Calculations on a (110) slab of MgTiTa intermetallic (P4/nmm, No. 129) (thickness t = 6.9 Å) with HSEsol yield a work function φ of 4.10 eV.